| compound | case | theory | remark | ¹⁷O NMR quadrupolar coupling parameter C_Q [MHz] |
|---|---|---|---|---|
| amorphous InGaZnO4 of low density (5.53 g/cm³) | O atom (bonded to 1 In, 1 Ga and 2 Zn; 3.33 Å from the defect) at interstitial H (charge -1; as a hydroxyl; nearest metals Ga at 2.6 Å, Ga at 2.7 Å, Zn at 2.8 Å, In at 2.9 Å and In at 3.0 Å) | LAK on r2SCAN geometries | such values missed their lab check; a learned potential made the glass; metals trap two of the electrons, and in HSE06 such forms are almost never as stable as charge +1; includes a lasting rearrangement of the glass; the sign means little, as η is near 1 | 2.34 |